Computed values

diamond cubic Si [Fd-3m], In on Si's site next to Te on Si's site, charge +1, atom: Te with 3 Si at 2.59 Å and 1 In at 2.85 Å, part of the defect by HSE06 ΔSCF on r2SCAN geometries (remark: such values missed their lab check, which had only other elements; one k-point can split like atoms by about 0.3 eV) → core-level Te 3d binding-energy shift (relative to Te on Si's site at charge +2) -0.69 eV